Relaxed structures from a DFT study of these cases:
- an O vacancy with added 2 F near the interface of Al2O3 on Al0.25Ga0.75N(0001)
- an O vacancy near the interface of Al2O3 on Al0.25Ga0.75N(0001)

They can include metastable forms and reference structures, such as a clean host or a free molecule. Learned potentials proposed many of the starting structures, and made any amorphous part.

A periodic cell (Al71F2Ga56H4N75O78, charge +2), relaxed in r2SCAN:
286
Lattice="11.4785 0 0 -0.4415 11.47 0 -0.3357 -0.4538 23.5157" pbc="T T T"
N 3.498 0.897 0.03
N 2.535 4.004 0.137
N 10.94 4.796 0.106
N 7.837 5.495 0.098
N 0.797 10.099 0.062
N 0.358 1.685 0.202
N 8.715 2.401 0.181
N 4.706 6.293 0.223
N 6.917 8.587 0.2
N 6.532 0.152 0.343
N 1.73 7.085 0.277
N 10.034 7.851 0.324
N 3.947 9.336 0.259
N 9.108 10.924 0.341
N 5.604 3.17 0.408
Ga 2.18 2.179 0.737
Al 5.163 1.397 0.806
Ga 10.481 3.007 0.751
Ga 7.399 3.733 0.754
Ga 4.292 4.497 0.818
Ga 1.207 5.261 0.801
Ga 9.575 6.012 0.81
Ga 6.535 6.767 0.801
Ga 0.348 8.358 0.848
Ga 2.556 10.622 0.762
Ga 10.952 11.339 0.811
Al 8.277 0.712 0.902
Al 3.476 7.585 0.85
Ga 8.663 9.093 0.908
Al 5.662 9.825 0.878
N 5.158 1.367 2.734
N 2.143 2.162 2.71
N 10.504 2.964 2.707
N 3.386 7.557 2.738
N 2.539 10.661 2.725
N 8.229 0.676 2.781
N 7.396 3.726 2.757
N 4.298 4.491 2.781
N 1.222 5.301 2.755
N 9.598 6.015 2.769
N 6.51 6.794 2.76
N 0.38 8.303 2.79
N 8.712 9.084 2.826
N 5.651 9.881 2.765
N 10.937 11.364 2.754
Ga 5.622 3.177 3.34
Al 6.499 0.162 3.372
Al 3.42 0.914 3.359
Ga 0.351 1.688 3.352
Ga 8.739 2.456 3.376
Ga 2.514 3.969 3.353
Ga 10.933 4.743 3.377
Ga 7.828 5.515 3.384
Ga 4.737 6.296 3.375
Al 1.668 7.044 3.372
Ga 10.062 7.807 3.388
Ga 6.943 8.576 3.423
Ga 3.855 9.361 3.359
Ga 0.797 10.107 3.399
Ga 9.157 10.881 3.401
N 6.506 0.162 5.268
N 3.394 0.878 5.267
N 0.29 1.707 5.306
N 8.765 2.463 5.332
N 5.63 3.202 5.297
N 2.523 3.965 5.301
N 10.905 4.695 5.334
N 7.795 5.533 5.337
N 4.78 6.306 5.33
N 1.649 7.031 5.267
N 10.02 7.827 5.343
N 3.827 9.374 5.311
N 0.813 10.113 5.346
N 6.974 8.548 5.376
N 9.156 10.822 5.354
Ga 8.272 0.662 5.932
Ga 5.16 1.415 5.919
Ga 2.077 2.165 5.929
Al 10.493 2.948 5.948
Ga 7.397 3.718 5.933
Ga 4.3 4.493 5.891
Ga 1.196 5.256 5.934
Ga 9.596 6.017 5.927
Al 6.514 6.798 5.931
Ga 3.404 7.573 5.924
Ga 0.334 8.316 5.943
Al 8.719 9.072 5.941
Ga 5.615 9.851 5.932
Al 2.536 10.615 5.936
Ga 11.375 -0.097 5.956
N 4.239 4.476 7.826
N 6.519 6.786 7.827
N 8.733 9.076 7.845
N 2.556 10.586 7.833
N -0.075 -0.077 7.913
N 8.271 0.683 7.888
N 5.152 1.438 7.872
N 2.034 2.185 7.886
N 10.481 2.887 7.856
N 7.418 3.677 7.887
N 1.215 5.222 7.892
N 9.6 5.995 7.868
N 3.412 7.606 7.876
N 0.335 8.295 7.894
N 5.573 9.858 7.885
Al 2.512 3.939 8.407
Ga 4.724 6.274 8.407
Ga 6.489 0.178 8.511
Ga 3.382 0.905 8.507
Al 0.313 1.665 8.527
Al 8.736 2.424 8.461
Ga 5.598 3.236 8.469
Ga 10.892 4.702 8.508
Ga 7.836 5.49 8.475
Ga 1.661 7.026 8.522
Ga 10.047 7.774 8.513
Ga 6.945 8.606 8.459
Al 3.84 9.358 8.488
Ga 0.795 10.076 8.537
Ga 9.183 10.868 8.49
N 8.761 2.42 10.342
N 2.529 3.913 10.264
N 4.742 6.248 10.332
N 5.553 3.304 10.413
N 7.809 5.495 10.442
N 6.913 8.657 10.425
N 3.845 9.393 10.379
N 9.206 10.853 10.438
N 6.453 0.19 10.481
N 3.369 0.874 10.477
N 0.28 1.646 10.473
N 10.843 4.672 10.468
N 1.685 6.993 10.503
N 10.05 7.735 10.46
N 0.837 10.025 10.499
Ga 6.482 6.805 10.827
Ga 7.384 3.668 10.948
Ga 1.223 5.156 10.926
Ga 5.12 1.523 11.027
Ga 2.061 2.196 11.018
Al 10.446 2.901 11.033
Al 4.189 4.541 10.962
Ga 3.486 7.574 11.003
Ga 8.747 9.086 11.002
Al 5.562 9.898 11.035
Ga 8.27 0.657 11.063
Ga 0.336 8.238 11.146
Al 2.542 10.582 11.104
Ga -0.067 -0.197 11.177
Ga 9.542 5.987 11.19
H 8.367 0.471 12.605
O 3.614 4.794 12.557
O 7.477 3.096 12.72
O 0.927 4.965 12.733
F 6.675 7.372 12.708
O 4.841 2.065 12.842
O 3.995 7.525 12.772
O 9.076 8.995 12.823
O 5.312 9.938 12.78
O 10.455 2.901 12.864
O 2.573 10.774 12.883
O 1.904 2.371 12.959
O 8.981 6.149 13.021
O 0.232 7.908 13.045
O -0.248 10.775 12.995
F 5.931 4.996 13.279
Al 0.568 3.446 13.62
Al 8.247 7.699 13.639
Al 5.909 3.316 13.693
Al 8.869 2.814 13.787
Al 3.978 5.999 13.752
Al 0.828 6.387 13.781
Al 5.188 8.402 13.823
Al 3.408 2.276 13.911
Al 10.621 9.239 13.945
Al 4.123 10.859 13.864
Al 1.182 11.193 14.153
O 8.776 1.231 14.601
O -0.366 5.567 14.74
O 2.385 6.243 14.655
O 6.955 8.575 14.719
O 5.646 0.425 14.822
O 4.293 3.583 14.798
Al 9.345 5.744 14.81
O 3.224 0.714 14.883
O 5.067 6.862 14.909
O 4.163 9.42 14.922
O 9.551 7.658 15.012
O 0.506 0.832 15.075
O 6.85 2.873 15.144
O 9.115 3.979 15.053
O 0.761 9.696 15.12
O 9.505 10.193 15.129
Al 10.24 0.431 15.268
O 0.824 3.398 15.373
Al 7.141 1.068 15.472
O 7.554 5.885 15.512
Al 8.018 9.55 15.843
Al 6.489 7.238 16.006
Al 7.576 4.171 16.18
Al 4.591 0.787 16.33
Al -0.123 4.782 16.352
Al 2.341 6.375 16.422
O 7.317 11.022 16.446
Al 0.556 1.975 16.543
Al 4.39 3.914 16.535
Al 3.993 9.076 16.609
O 10.333 1.291 16.786
O 2.485 8.127 16.768
Al 0.98 9.166 16.781
O 9.731 5.731 16.877
Al 9.62 7.507 16.947
O 3.823 2.302 17.028
O 0.782 6.086 17.04
O 7.956 8.19 16.991
O 6.187 1.355 17.066
O 5.972 4.5 17.147
O 5.3 7.988 17.221
O 3.305 5.143 17.265
O 10.803 8.8 17.316
O 3.956 10.724 17.322
O -0.197 3.424 17.557
O 8.509 3.721 17.687
Al 7.188 0.303 17.964
O 1.546 1.344 17.974
Al 9.634 2.399 17.965
O 1.575 9.855 18.372
Al 3.149 2.214 18.643
Al 9.083 5.273 18.585
O 8.497 1.146 18.686
Al 5.907 4.635 18.93
O 9.723 7.159 18.91
Al 5.07 7.624 18.943
Al 10.274 9.224 19.004
Al 1.518 -0.06 19.129
O 5.911 10.736 19.119
O 2.114 3.606 19.183
Al 2.936 5.243 19.215
O 8.679 10.051 19.228
Al 4.091 10.623 19.227
O -0.63 10.945 19.209
Al 0.285 3.396 19.345
O 4.665 5.951 19.284
O 3.752 8.777 19.262
O 4.815 3.248 19.362
O 1.717 6.589 19.407
O 3.407 0.601 19.49
O 10.59 2.073 19.495
O 10.637 4.856 19.529
Al 1.959 8.397 19.528
Al 9.85 0.414 19.593
O 7.509 5.142 19.576
Al -0.158 6.599 19.699
Al 7.108 9.617 19.741
O 6.5 8.022 19.816
O 0.137 8.458 19.961
O 1.601 -0.3 21.037
Al 5.194 2.901 21.074
O 0.572 3.547 21.225
O 3.064 5.036 21.155
O 3.995 10.561 21.197
O 9.258 0.546 21.312
O 6.63 1.995 21.333
O 2.059 8.627 21.35
O 3.517 2.265 21.486
O 8.905 3.76 21.474
O 5.764 4.635 21.458
Al 7.566 5.038 21.514
O 10.823 6.303 21.467
O 7.224 9.676 21.516
Al 3.215 0.413 21.562
O 8.003 6.825 21.622
O 4.817 7.556 21.607
O 10.011 9.208 21.617
Al 0.48 9.541 21.628
Al 10.586 4.473 21.693
Al 8.297 2.043 21.802
Al 2.262 3.577 21.771
Al 6.617 7.991 21.762
Al 4.461 5.812 21.869
Al 3.678 8.943 21.907
Al 9.621 7.465 22.008
Al 8.735 10.401 22.037
H 0.023 1.208 22.695
H 6.206 -0.308 22.832
H 1.354 6.657 22.771

A periodic cell (Al71F2Ga56H4N75O78), relaxed in HSE06:
286
Lattice="11.4785 0 0 -0.4415 11.47 0 -0.3357 -0.4538 23.5157" pbc="T T T"
N 3.488 0.888 0.021
N 5.575 3.181 0.05
N 2.527 4.002 0.129
N 10.947 4.798 0.116
N 7.839 5.495 0.076
N 0.8 10.094 0.067
N 0.353 1.683 0.205
N 8.718 2.398 0.159
N 4.709 6.293 0.209
N 6.917 8.593 0.196
N 6.531 0.162 0.325
N 1.732 7.084 0.284
N 10.037 7.847 0.328
N 3.946 9.332 0.262
N 9.111 10.921 0.333
Al 5.17 1.459 0.73
Ga 2.179 2.18 0.725
Ga 10.471 3.008 0.749
Ga 7.344 3.718 0.692
Ga 4.318 4.466 0.77
Ga 1.217 5.257 0.805
Ga 9.567 6.003 0.808
Ga 6.534 6.763 0.787
Al 3.483 7.575 0.849
Ga 2.563 10.625 0.762
Ga 10.952 11.339 0.81
Al 8.278 0.717 0.885
Ga 0.351 8.354 0.852
Ga 8.662 9.092 0.902
Al 5.661 9.835 0.87
N 5.161 1.388 2.674
N 2.142 2.162 2.701
N 10.501 2.965 2.702
N 7.385 3.722 2.692
N 4.304 4.487 2.731
N 6.51 6.793 2.743
N 3.388 7.556 2.736
N 2.541 10.662 2.723
N 8.229 0.676 2.764
N 1.226 5.299 2.758
N 9.597 6.011 2.764
N 0.38 8.303 2.793
N 8.711 9.083 2.82
N 5.65 9.885 2.756
N 10.936 11.363 2.752
Al 6.489 0.177 3.342
Al 3.433 0.923 3.333
Ga 0.349 1.691 3.345
Ga 5.626 3.187 3.318
Ga 2.535 3.97 3.338
Ga 3.857 9.361 3.35
Ga 8.721 2.47 3.352
Ga 10.933 4.741 3.373
Ga 7.818 5.497 3.361
Ga 4.741 6.279 3.356
Al 1.67 7.042 3.369
Ga 10.057 7.801 3.383
Ga 6.941 8.571 3.411
Ga 0.799 10.109 3.397
Ga 9.15 10.882 3.393
N 6.504 0.167 5.244
N 3.395 0.881 5.249
N 0.289 1.708 5.299
N 8.763 2.465 5.312
N 5.628 3.202 5.277
N 2.523 3.964 5.29
N 10.903 4.694 5.329
N 7.792 5.532 5.319
N 4.78 6.305 5.317
N 1.65 7.03 5.266
N 10.02 7.826 5.337
N 3.827 9.375 5.302
N 0.813 10.115 5.343
N 9.155 10.823 5.346
N 6.972 8.549 5.365
Ga 8.269 0.667 5.921
Ga 5.161 1.421 5.904
Ga 2.076 2.169 5.917
Al 10.485 2.946 5.937
Ga 7.395 3.718 5.919
Ga 4.301 4.492 5.878
Ga 1.197 5.249 5.926
Ga 9.587 6.013 5.918
Al 6.515 6.793 5.92
Ga 3.41 7.572 5.914
Ga 0.334 8.315 5.937
Al 8.718 9.071 5.933
Ga 5.617 9.858 5.918
Al 2.539 10.619 5.924
Ga 11.373 -0.094 5.952
N 10.477 2.888 7.847
N 4.237 4.477 7.817
N 6.518 6.788 7.821
N 8.73 9.077 7.835
N 2.555 10.59 7.826
N -0.075 -0.073 7.907
N 8.265 0.685 7.878
N 5.147 1.44 7.859
N 2.031 2.187 7.879
N 7.412 3.678 7.876
N 1.213 5.224 7.887
N 9.597 5.995 7.861
N 3.41 7.609 7.87
N 0.333 8.297 7.889
N 5.57 9.862 7.872
Al 2.51 3.941 8.403
Ga 4.722 6.274 8.395
Ga 6.941 8.612 8.444
Ga 6.485 0.183 8.511
Ga 3.381 0.91 8.5
Al 0.308 1.668 8.52
Al 8.73 2.424 8.457
Ga 5.595 3.235 8.46
Ga 10.888 4.7 8.5
Ga 7.835 5.487 8.463
Ga 1.66 7.027 8.514
Ga 10.043 7.773 8.504
Al 3.841 9.362 8.477
Ga 0.794 10.079 8.529
Ga 9.179 10.87 8.487
N 8.756 2.432 10.335
N 2.526 3.918 10.26
N 4.74 6.25 10.322
N 5.549 3.303 10.407
N 7.803 5.497 10.436
N 6.91 8.665 10.416
N 3.841 9.397 10.374
N 9.205 10.855 10.424
N 6.445 0.194 10.472
N 3.365 0.881 10.473
N 0.276 1.652 10.471
N 10.839 4.677 10.463
N 1.685 6.995 10.498
N 10.047 7.735 10.455
N 0.837 10.026 10.495
Ga 6.48 6.816 10.808
Ga 7.379 3.667 10.947
Ga 1.218 5.158 10.921
Ga 5.119 1.525 11.029
Ga 2.056 2.204 11.017
Al 10.436 2.907 11.029
Al 4.186 4.542 10.958
Ga 3.487 7.574 10.994
Ga 8.75 9.093 10.991
Al 5.558 9.909 11.029
Ga 8.274 0.657 11.077
Ga 0.333 8.236 11.139
Al 2.541 10.59 11.099
Ga -0.074 -0.195 11.161
Ga 9.533 5.988 11.184
H 8.36 0.537 12.607
O 3.658 4.781 12.563
O 7.452 3.125 12.731
O 0.924 4.964 12.727
F 6.685 7.376 12.697
O 4.008 7.524 12.763
O 9.09 8.993 12.817
O 5.302 9.947 12.778
O 4.833 2.061 12.852
O 10.439 2.907 12.865
O 2.576 10.79 12.884
O 1.899 2.379 12.961
O 8.973 6.148 13.027
O 0.233 7.901 13.046
O -0.234 10.774 12.985
F 5.924 5.008 13.417
Al 0.552 3.456 13.624
Al 8.259 7.701 13.631
Al 5.888 3.311 13.723
Al 4.004 5.997 13.743
Al 8.845 2.81 13.792
Al 0.822 6.373 13.785
Al 5.183 8.413 13.822
Al 3.4 2.27 13.921
Al 10.633 9.253 13.927
Al 4.12 10.873 13.875
Al 1.181 11.192 14.155
O 8.778 1.246 14.644
O 2.394 6.234 14.641
O -0.383 5.538 14.724
O 6.966 8.571 14.712
O 5.639 0.43 14.842
Al 9.325 5.733 14.83
O 3.221 0.712 14.896
O 4.279 3.535 14.851
O 5.059 6.896 14.917
O 4.167 9.431 14.925
O 9.532 7.644 15.02
O 0.512 0.828 15.077
O 9.077 3.98 15.054
O 0.762 9.69 15.114
O 9.518 10.198 15.117
O 6.835 2.863 15.165
Al 10.246 0.439 15.278
O 0.819 3.388 15.372
Al 7.142 1.061 15.486
O 7.529 5.87 15.583
Al 8.04 9.541 15.829
Al 6.49 7.251 16.012
Al 7.551 4.152 16.224
Al -0.116 4.78 16.349
Al 4.594 0.787 16.364
Al 2.355 6.358 16.411
O 7.325 11.002 16.438
Al 0.582 1.968 16.564
Al 4.397 3.881 16.591
Al 4.002 9.066 16.61
O 2.497 8.115 16.745
O 10.365 1.281 16.797
Al 0.984 9.137 16.769
O 9.736 5.719 16.875
O 0.79 6.092 17.004
Al 9.615 7.491 16.955
O 7.959 8.2 16.991
O 6.205 1.328 17.079
O 3.849 2.28 17.124
O 5.303 7.979 17.233
O 5.968 4.419 17.255
O 3.313 5.138 17.271
O 10.805 8.785 17.302
O 3.969 10.706 17.33
O -0.185 3.423 17.556
O 8.532 3.702 17.694
Al 7.208 0.275 17.966
O 1.547 1.35 17.999
Al 9.655 2.386 17.963
O 1.57 9.827 18.355
Al 9.09 5.248 18.589
O 8.529 1.112 18.661
Al 3.27 2.246 18.798
O 9.731 7.154 18.897
Al 5.069 7.599 18.953
Al 10.294 9.219 18.99
Al 1.537 -0.066 19.105
Al 5.896 4.555 19.072
O 5.927 10.706 19.114
O 2.12 3.613 19.203
Al 2.935 5.239 19.238
O 8.699 10.028 19.235
Al 4.106 10.6 19.235
O -0.617 10.936 19.185
Al 0.297 3.388 19.341
O 4.657 5.934 19.309
O 3.75 8.76 19.26
O 1.713 6.587 19.403
O 3.405 0.545 19.489
O 10.592 2.072 19.494
O 4.789 3.202 19.536
O 10.654 4.858 19.512
Al 1.956 8.39 19.529
Al 9.873 0.405 19.586
O 7.538 5.124 19.592
Al -0.16 6.59 19.694
Al 7.127 9.593 19.737
O 6.499 8.01 19.819
O 0.137 8.448 19.961
O 1.587 -0.333 21.024
O 6.712 2.012 21.228
O 0.559 3.547 21.221
O 3.053 5.04 21.179
O 3.993 10.545 21.202
O 9.295 0.534 21.304
O 3.408 2.212 21.444
Al 5.22 2.861 21.418
O 5.792 4.686 21.425
O 2.058 8.613 21.35
O 8.937 3.77 21.484
Al 7.589 5.045 21.528
O 10.822 6.3 21.462
O 7.24 9.668 21.507
Al 3.183 0.387 21.553
O 8.016 6.842 21.619
O 4.819 7.566 21.604
O 10.027 9.202 21.627
Al 0.481 9.528 21.631
Al 10.596 4.476 21.711
Al 8.327 2.043 21.78
Al 2.246 3.565 21.761
Al 6.622 7.99 21.767
Al 4.467 5.818 21.855
Al 3.675 8.935 21.912
Al 9.628 7.464 22.015
Al 8.748 10.396 22.03
H 0.011 1.204 22.701
H 6.222 -0.315 22.817
H 1.365 6.653 22.781
